Task: estimate the revTPSS result for AsP(11-20) surface (No. 160) (9.1 Å slab) (remark: doubtful: it includes the strain energy of another functional's geometry).
Answer: surface energy γ 0.5 J/m²

Q: What does rSCAN give for tetragonal hafnium oxide(100) surface (8.9 Å slab) (remark: doubtful: it includes the strain energy of another functional's geometry)?
A: The surface energy γ is 1.7 J/m².